Computed values

With DFT (r2SCAN), we obtain for P4S3 (Pnma, #62) a r2SCAN high-frequency relative permittivity of 4.65.
With DFT (r2SCAN), we obtain for Nb2ScRb3O8 (P-3m1, #164) a theoretical density of 4.14 g/cm³, an energy above the convex hull of competing phases of 18 meV atom⁻¹ and an E_coh of 5.80 eV atom⁻¹.
Calculations on Rb3NbO8 (I-42m, #121) with DD-r2SCANH with spin-orbit coupling yield a DD-r²SCANH E_g(min. direct) − E_g(fundamental) of 0.17 eV.
With derived from AMSET without the carriers' screening of phonons (r2SCAN's bands fitted to HSE06's, with spin-orbit coupling), and from the phonons' Boltzmann equation (r2SCAN+rVV10), we obtain for Mg2HgS3 (Cmc21) (temperature: 300) a maximum n-type thermoelectric figure of merit at 600 K (κ_L scaled from 300 K) of 0.132.
Calculations on Ga2Fe5Mn5 (C2/m, #12) with DFT (r2SCAN) yield a bulk modulus B of 118 GPa.
With r2SCAN+rVV10, we obtain for In3SbTe2 (Immm, #71) a shear modulus G of 27 GPa and a Young modulus of 68 GPa.
With DFT (r2SCAN), we obtain for the (11-20) surface of Au4Cd10As (R3m) (remark: perhaps lowered by a distortion) a specific surface energy of 0.45 J/m2.
Calculations on CuSbS3 (R-3, #148) (temperature: 300) with HSE06+D3 yield a largest principal value of the lattice thermal conductivity tensor at room temperature (HSE06, phonon BTE) of 15.38 W m⁻¹ K⁻¹, a κ_L,avg (300 K, isotopically pure, BTE, HSE06) of 11.17 W m⁻¹ K⁻¹, a proportion of heat-carrying phonon scattering due to 4-phonon interactions at room temperature (Peierls-Boltzmann equation, HSE06 hybrid functional) of 9.7 %, a Λ_50 at room temperature (phonon BTE, HSE06) of 103.2 nm, a κ_L along a at room temperature (HSE06, BTE) of 15.38 W m⁻¹ K⁻¹ and a phononic thermal conductivity κ_ph parallel to the crystallographic b axis at room temperature from the BTE at the HSE06 level of 15.38 W m⁻¹ K⁻¹.